DFT results

compound; system; functional; remark; result
InGaZnO4 quenched into the amorphous state at 270 K ps⁻¹; O atom (neighbours Zn at 2.00 Å (which has 4 O), Ga at 2.00 Å (5 O), In at 2.12 Å (6 O), Zn at 2.22 Å (4 O)), lower-energy rearrangement of defect-free quenched sample 4, with a broadening of 1 eV, photon energies calibrated to the peak measured for ZnO; LAK with a full core hole on r²SCAN geometries; "not checked against measurements; a learned potential made the glass"; "O K-edge XANES peak height (absolute cross section, peak 1 of 3) 1.00 Mb; σ_abs at O K-edge peak 2 of 3 0.82 Mb; O K-edge XANES peak cross-section (peak 3 of 3) 0.84 Mb"
In-Ga-Zn oxide (amorphous, 4:2:3 metal atomic ratio); "O atom (of a hydroxyl; neighbours Zn at 2.02 Å (which has 5 O), Zn at 2.03 Å (4 O), In at 2.45 Å (6 O); H at 0.973 Å; 0.97 Å from the defect) at interstitial H (charge +1; as a hydroxyl; nearest metals Zn at 2.4 Å, In at 2.5 Å, Zn at 2.5 Å, In at 2.6 Å and In at 2.6 Å), convolved with a 1 eV broadening function, energies calibrated on the observed peak of ZnO"; r²SCAN with a full core hole; "not checked against measurements; a learned potential made the glass"; "O K-edge XANES peak height (absolute cross section, peak 1 of 2) 1.18 Mb; σ_abs at O K-edge peak 2 of 2 1.42 Mb"
In-Ga-Zn oxide (amorphous, 3:1:1 metal atomic ratio); "O atom (of a hydroxyl; neighbours Ga at 2.15 Å (which has 5 O), In at 2.16 Å (5 O); H at 0.967 Å; 0.97 Å from the defect) at interstitial H (charge +1; as a hydroxyl; nearest metals Ga at 2.6 Å, In at 2.6 Å, In at 2.6 Å, In at 3.0 Å and Zn at 3.2 Å), convolved with a 1 eV broadening function, energies calibrated on the observed peak of ZnO"; r²SCAN with a full core hole; "not checked against measurements; a learned potential made the glass"; "O K-edge XANES peak height (absolute cross section, peak 1 of 3) 1.01 Mb; σ_abs at O K-edge peak 2 of 3 1.09 Mb; O K-edge XANES peak cross-section (peak 3 of 3) 0.73 Mb"
amorphous indium-zinc oxide (1:3 In:Zn); O atom (neighbours Zn at 1.95 Å (which has 4 O), Zn at 1.98 Å (4 O), In at 2.08 Å (6 O), In at 2.08 Å (6 O)), sample 3, generated by quenching, no defect introduced, smeared by 1 eV, energy axis anchored to the peak position measured for ZnO; r²SCAN with half a core hole; "not checked against measurements; a learned potential made the glass"; O K-edge XAS cross section at the maximum of the sole peak 1.33 Mb
amorphous In-Ga-Zn oxide (In:Ga:Zn = 10:1:1); mean spectrum of 8 random O atoms, defect-free, quenched sample 1, 1 eV broadening, energy scale calibrated to ZnO's measured peak; r²SCAN with a full core hole; "not checked against measurements; a learned potential made the glass"; "O K-edge XANES peak height (absolute cross section, peak 1 of 2) 0.98 Mb; σ_abs at O K-edge peak 2 of 2 0.75 Mb"
amorphous indium-zinc oxide (1:1 In:Zn); "O atom (of a hydroxyl; neighbours Zn at 2.04 Å (which has 4 O), Zn at 2.05 Å (4 O), In at 2.24 Å (6 O); H at 0.970 Å; 0.97 Å from the defect) at interstitial H (charge +1; as a hydroxyl; nearest metals Zn at 2.5 Å, Zn at 2.5 Å, In at 2.8 Å, In at 2.9 Å and In at 3.1 Å), convolved with a 1 eV broadening function, energies calibrated on the observed peak of ZnO"; r²SCAN with half a core hole; "not checked against measurements; a learned potential made the glass"; "O K-edge XANES peak height (absolute cross section, peak 1 of 2) 1.45 Mb; σ_abs at O K-edge peak 2 of 2 0.51 Mb"
In-Ga-Zn oxide (amorphous, 5:1:6 metal atomic ratio); O atom (neighbours Zn at 1.97 Å (which has 4 O), Zn at 1.97 Å (4 O), In at 2.09 Å (5 O), In at 2.15 Å (5 O)), sample 2, generated by quenching, no defect introduced, smeared by 1 eV, energy axis anchored to the peak position measured for ZnO; r²SCAN with a full core hole; "not checked against measurements; a learned potential made the glass"; "O K-edge XANES peak height (absolute cross section, peak 1 of 4) 0.82 Mb; σ_abs at O K-edge peak 2 of 4 1.05 Mb; O K-edge XANES peak cross-section (peak 3 of 4) 0.98 Mb; absolute height of the 4th of 4 oxygen K-edge XAS peaks 0.43 Mb"
In-Ga-Zn oxide (amorphous, 3:1:2 metal atomic ratio); O atom (neighbours Zn at 1.95 Å (which has 4 O), In at 2.03 Å (5 O), In at 2.09 Å (5 O)), lower-energy rearrangement of defect-free quenched sample 4, with a broadening of 1 eV, photon energies calibrated to the peak measured for ZnO; LAK with a full core hole on r²SCAN geometries; "not checked against measurements; a learned potential made the glass"; "O K-edge XANES peak height (absolute cross section, peak 1 of 4) 0.87 Mb; σ_abs at O K-edge peak 2 of 4 0.88 Mb; O K-edge XANES peak cross-section (peak 3 of 4) 0.48 Mb; absolute height of the 4th of 4 oxygen K-edge XAS peaks 0.47 Mb"